m-hafnium(IV) oxide, Pd incorporated on the Hf sublattice, charge +1, spin 1/2, about C1 symmetry, nucleus: O with 3 Hf at 2.04 to 2.18 Å, 2.72 Å from the atom with the most spin; HSE06; Np↑ − Np↓ in the atom's PAW sphere: 0.047 electrons